VSe2 (vanadium selenide), 2D sheet, constrained to the NbSe2 lattice by GGA-PBEsol (remark: without LO-TO splitting) -> maximum zone-center phonon frequency (no LO-TO splitting) 322 cm-1
PbGe2Se3 (space group P-3m1), biaxial ε∥ = +0.8%, (0001) plane by GGA-PBEsol -> mean atomic volume 23.8 Å3/atom
TiVCo2Si2 (titanium vanadium cobalt silicide) (space group P2_1/m) by GGA-PBE -> mean atomic volume 12.5 Å3/atom
CoHg5O6 (space group P3m1) by CHGNet 0.3.0 (machine-learned potential) (remark: doubtful: it relaxed to a cell whose proportions differ from the given one's by over 8%) -> G_Hill 12.74 GPa, Young's modulus E in the Hill approximation 36.65 GPa, single-crystal elastic constant C11 109.1 GPa, single-crystal elastic constant C12 91.72 GPa, single-crystal elastic constant C13 87.83 GPa, single-crystal elastic constant C33 133.8 GPa
PbCdSeTe (space group R3m) by GGA-PBEsol -> single-crystal elastic constant C44 27.61 GPa, Poisson's ratio from the Hill-averaged bulk and shear moduli 0.318, aggregate compressional wave velocity VP 3.293 km s⁻¹, polycrystalline shear wave velocity 1.700 km s⁻¹, elastic Debye temperature θD 185.4 K
BaSr2Ti3O9 (barium strontium titanium oxide) (space group P4/mmm), under uniaxial strain of -1.5% in the [110] direction by LAK -> CBM effective mass 0.63 mₑ
ScGa3O6 (space group Cm) by MACE-MPA-0+D3(BJ) (machine-learned potential) -> mean atomic volume 10.7 Å3/atom
Zr2NiCo3 intermetallic (space group R-3m) by GGA-PBE -> density of states within about 0.2 eV of the Fermi energy 1.240 states/eV per atom, electron spin polarization in an energy window around EF -26.62 %, highest spin moment of any atom 0.444 μ_B
SrPbTi2O6 (strontium lead titanium oxide) (space group P4/mmm), biaxially strained by -3% in the (001) plane, cell otherwise fixed by GGA-PBEsol -> theoretical band-gap energy 1.83 eV; vs experiment: Pb0.5Sr0.5TiO3 (alloy): optical gap = 3.55 eV (film)
Al3GaO6 (space group R3) by GGA-PBEsol -> formation energy -2.85 eV per atom
HfSnS2Se2 (space group P3m1), biaxial ε∥ = -3%, (0001) plane by PBE+D3(BJ) -> εzz (z normal to the (0001) plane) 1.608 %
ordered Sn0.25Si0.25Ge0.5 (space group Cm), under uniaxial strain of +1% in the [100] direction by PET-OMat-S+D3(BJ) (machine-learned potential) -> elastic strain energy 0.790 meV/atom, uniaxial stress σ (positive in tension) 1.021 GPa